Within GGA-PBE, a neutral aluminum vacancy defect in Zr2AlN MAX phase (32-atom cell) is found to have a mean radial shift ⟨Δr⟩ of the defect's first neighbours (negative if inward) of -0.016 Å and a largest host-atom relaxation distance of 0.071 Å.
Within RPBE, a neutral In vacancy in Al2InN3 (space group Cmc21) (48-atom cell, from the pure elements) (remark: doubtful: it includes the strain energy of another functional's geometry) is found to have an energy of formation of 5.3 eV.
Within GGA-PBEsol, HgReO3 (space group Pm-3m) is found to have a DOS near E_F (about ±0.4 eV) of 0.550 states/eV per atom.
The (001) surface plane of MgTa2O6 (space group P42/mnm) (13.8 Å film) was studied in GGA-PBE, where its electron affinity (EA) equals 4.6 eV.
Hf6Co3NiSi6 (space group Cm) was studied in SevenNet-l3i5 (machine-learned potential), where its K_0 equals 178 GPa.
Within r2SCAN meta-GGA, a neutral calcium vacancy defect in insoluble anhydrite (CaSO4) (48-atom cell) is found to have a total spin magnetic moment of the cell of 2 μB and a largest local spin magnetic moment μ_spin of 0.130 μB.
TiHfCN (space group P4/mmm) was studied in PET-MAD-S 1.6 (machine-learned potential), where its frequency of the lowest Γ-point optical mode (negative values denote imaginary frequencies) equals 190.3 1/cm.
Substitutional oxygen on the nitrogen site (site 3 of 3) in Hf3Zr2N5 (space group C2/m) (20% O) was studied in LDA (VWN), where its DOS near E_F (about ±0.4 eV) equals 0.332 states/eV per atom.
The (010) surface plane of Pb2O3 (space group P21/c) (8.6 Å film) was studied in DFT-LDA, where its ionization potential equals 5.5 eV.
A (001)-oriented slab of CdIn2 (about 8 Å thick ({111} on the underlying cubic axes), with Al for the outermost In) was studied in LDA (VWN)+SOC, where its computed band gap E_g equals 0.0 eV.
WMoTe4 (space group Pm) was studied in PBE+D3(BJ), where its atomic volume equals 24 Å3/atom.
A neutral W vacancy in NbWAlC (space group P63mc) (32-atom cell) was studied in r2SCAN meta-GGA, where its mean radial shift ⟨Δr⟩ of the defect's first neighbours (negative if inward) equals -0.034 Å and its largest host-atom relaxation distance equals 0.081 Å.
Within r2SCAN meta-GGA, Zn2SiO4 (space group Pbam) is found to have a unit cell dimension a of 4.926 Å, a cell length b of 9.319 Å, a cell parameter along the c axis of 2.773 Å, a mass density of 5.813 g/cm3, an average distance from each atom to its closest neighbor of 1.850 Å and a smallest interatomic separation of 1.793 Å. In experiments on Zn2SiO4 (willemite, R-3), the density is 4 g/cm³ (specific gravity).
The (110) surface plane of rock-salt PbS (12.5 Å film) was studied in MS2, where its electron affinity (EA) equals 3.5 eV. As measured, PbS (Fm-3m) has an electron affinity of 4.6 eV (300 K).
Y4AsO4Cl (space group P2/m) was studied in LAK (remark: doubtful: it includes the strain energy of another functional's geometry), where its formation energy from the elements equals -3.3 eV/atom.
Within HSEsol, SiGe (space group P-3m1) is found to have a computed E_g (direct) of 0.611 eV.
Within rev-vdW-DF2, a neutral tellurium antisite on the germanium site in GeBiSbTe4 (space group R3m) (28-atom cell) is found to have a mean radial shift ⟨Δr⟩ of the defect's first neighbours (negative if inward) of 0.338 Å and a largest host-atom relaxation distance of 0.377 Å.
The (0001) surface plane of 2H-Au (21.9 Å film) was studied in revPBE+D3(BJ) (remark: doubtful), where its surface energy equals 1.7 J m⁻². In experiments on Au (fcc, Fm-3m), the mean surface energy is 1.4 J/m².
The (101) surface plane of C16 Zr2Fe (8.3 Å film) was studied in GGA-PBEsol, where its DOS near E_F (about ±0.2 eV) equals 1.264 states/eV per atom.
The (0001) surface plane of 4H-Ag (space group P63/mmc) (7.0 Å film) was studied in PBE+D4 (remark: doubtful: the k-mesh, or the interpolation on it, may be too coarse), where its workfunction equals 4.6 eV. Experimentally, Ag (Fm-3m) has a work function of 4.3 eV (approximate).
Neutral interstitial calcium in CaMg14Nb (space group P-6m2) (48-atom cell, from the pure elements) was studied in GGA-PBEsol, where its energy of formation equals 1.2 eV.
The (111) surface of antifluorite Li2S (space group Fm-3m) (13.1 Å film) was studied in GGA-PBEsol, where its surface energy equals 0.4 J m⁻².
A 2D sheet of TiS2 (space group P-3m1) (3 layers) was studied in DFT-LDA, where its energy of cleavage equals 0.4 J m⁻².
Within r2SCAN+D3(BJ), a sheet of TlGaSeTe (space group R3m) (3 layers) is found to have an average distance from each atom to its closest neighbor of 2.658 Å, a height difference Δz between the highest and lowest atoms of 22.03 Å and a mean interlayer spacing ⟨d⟩ of 8.412 Å.
Bi4Sb2Te9 (space group P-1) was studied in vdW-DF-cx, where its computed largest gap near E_F equals 0.363 eV and its computed electronic gap between occupied and empty levels equals 0.363 eV.
Within DFT-LDA, the (001) surface plane of rutile HfO2 (6.4 Å film) is found to have an average distance from each atom to its closest neighbor of 1.930 Å, a film thickness t from the outermost nuclear positions of 4.897 Å and a smallest interatomic separation of 1.908 Å.
Within HSE06@PBE, SnSiO4 (space group Cmmm) is found to have a computed E_g (direct) of 4.058 eV.
Al7InP4As2Sb2 (space group Cm) was studied in GGA-PBE, where its orientationally averaged effective hole mass (harmonic average) equals 0.261 m0.
Substitutional boron on the silicon site (site 1 of 2) in Mg4SnGeSi2N8 (space group P1) (1 in 4) was studied in PBEsol+D3, where its total spin magnetic moment of the cell equals 1 μB and its largest local spin magnetic moment μ_spin equals 0.334 μB.
The (11-20) surface plane of CdHgSTe (space group P3m1) (8.9 Å film) was studied in HSE06 hybrid DFT, where its ionization potential equals 6.0 eV.
The (100) surface of ZrTiO4 (space group P21) (9.9 Å film) was studied in PBE+U, where its electron affinity (EA) equals 4.5 eV.
BaAg2TiS4 (space group I222) was studied in rev-vdW-DF2, where its CBM effective mass equals 0.50 m0.